SevenNet-0 (machine-learned potential) predicts that AlCuNiSc (P3̄m1) has a bulk modulus B0 of 108 GPa.
SevenNet-0 (machine-learned potential) predicts that ScTiTaO6 (P-31c) has a bulk modulus B0 of 162 GPa.
PET-OMat-S (machine-learned potential) predicts that CuLa₃ (Pnma) has a bulk modulus B0 of 29 GPa.
r2SCAN gives GaPdRhNi (F4̄3m) a bulk modulus B0 of 201 GPa.
PBEsol gives Al₅Co (P4/mmm) (on the lattice of AgAl5) a bulk modulus B0 of 59 GPa.
PBEsol predicts that ZnH2 (Pbcn) has a bulk modulus B0 of 74 GPa.
PET-OMAD-S (machine-learned potential) predicts that InTlSe (C2/m) has a bulk modulus B0 of 26 GPa.
EAM (force field) gives CuPdPtMo (F4̄3m) (remark: doubtful: the cell is unstable against strain in DFT) a bulk modulus B0 of 159 GPa.
rVV10 predicts that MoNbSe₄ (Pm) has a bulk modulus B0 of 49 GPa.
PET-OMat-S (machine-learned potential) predicts that Ag₃Al (Pm3̄m) has a bulk modulus B0 of 94 GPa.
SevenNet-0 (machine-learned potential) predicts that ZnMo₂C (R3̄m) has a bulk modulus B0 of 178 GPa.
SevenNet-0 (machine-learned potential) predicts that Zn₃CdS₂Te₂ (R3m) has a bulk modulus B0 of 45 GPa.
PBEsol predicts that AlB6As7 (R3) has a bulk modulus B0 of 125 GPa.
MACE-MPA-0 (machine-learned potential) gives ordered CuTe₀.₅S₀.₅ (Cmc2₁) a bulk modulus B0 of 28 GPa.
PET-OMat-S (machine-learned potential) predicts that Cd₂Nb₅ (I4/mmm) has a bulk modulus B0 of 105 GPa.
r2SCAN gives Pt₂Ti₅Ta (P4̄m2) a bulk modulus B0 of 182 GPa.
r2SCAN predicts that AlAuV₄C₂ (P6̄m2) has a bulk modulus B0 of 196 GPa.
HSE06 predicts that CdNb₂Ti (P4₂/mmc) has a bulk modulus B0 of 150 GPa.
optB88-vdW gives carbon diselenide (Pa3̄) a bulk modulus B0 of 11 GPa.
r2SCAN gives MoGaO4 (Cmmm) a bulk modulus B0 of 242 GPa.
MACE-MPA-0 (machine-learned potential) predicts that Ni₅Au₃ (I4̄m2) has a bulk modulus B0 of 160 GPa.
PBEsol gives LiZn2ScO4 (I-42m) (on the lattice of LiZn2GaO4) a bulk modulus B0 of 134 GPa.
PET-OMat-S (machine-learned potential) predicts that Pd5Ag4 (I4/mmm) has a bulk modulus B0 of 128 GPa.
MACE-MPA-0 (machine-learned potential) gives LuSr₂AsO₆ (C2/m) (on the lattice of Sr2LuSbO6) a bulk modulus B0 of 97 GPa.
r2SCAN predicts that Nb2WGe2 (P4/mbm) has a bulk modulus B0 of 206 GPa.
PET-OMat-S (machine-learned potential) predicts that Ru₂Mo₃Nb₄ (P3̄m1) has a bulk modulus B0 of 225 GPa.
MACE-MPA-0 (machine-learned potential) predicts that Mn₃TiHfGe₄ (Fmm2) has a bulk modulus B0 of 126 GPa.
MACE-MPA-0 (machine-learned potential) gives OsTa₂ (P3̄m1) a bulk modulus B0 of 307 GPa.
r2SCAN predicts that BaSi₄O₉ (P6̄c2) has a bulk modulus B0 of 148 GPa.
MACE-MPA-0 (machine-learned potential) gives ordered Ba₀.₇₅Ca₀.₂₅O (Cmmm) a bulk modulus B0 of 70 GPa.
PBEsol gives Ga₅IrHf (P4/mmm) a bulk modulus B0 of 125 GPa.
PBEsol gives AlBaO₃ (Pm3̄m) a bulk modulus B0 of 151 GPa.